Computed values

We ran HSE06 on r2SCAN+rVV10 geometries on a freestanding ZrO2 membrane with (100) faces and 6 cation layers, derived from the antipolar orthorhombic Pbca polymorph (hkl in the 10.1 × 5.3 × 5.1 Å cell setting, 2 NH3/27 Å² adsorbed on each face) (remark: not checked against measurements; sensitive to the arrangement of H; the k-mesh can miss a band edge) and found that its electron affinity (from the bulk band edge, mean of both faces) is -0.15 eV.
We ran r2SCAN+rVV10 on an isolated slab with 4 metal-atom layers built from bulk P21/c HfO2 in the (001) orientation (O → 2 F substitution, 2 per 26 Å² on each side) (remark: not checked against measurements; the k-mesh can miss a band edge) and found that its electron affinity (from the bulk band edge, mean of both faces) is 4.95 eV.
When a slab model of the orthorhombic Pca21 Hf0.5Zr0.5O2 (011) surface (free-standing, 8 cation layers) (polarization along the c axis, alternating Hf/Zr layers, OH⁻ added to the positive side and H⁺ to the negative side, 1 of each per 37 Å² surface cell) is calculated with r2SCAN+rVV10 (remark: not checked against measurements; sensitive to the arrangement of H; the k-mesh can miss a band edge), the electron affinity (from the bulk band edge, polarization's positive face) is 2.82 eV and the electron affinity (from the bulk band edge, polarization's negative face) is 1.57 eV.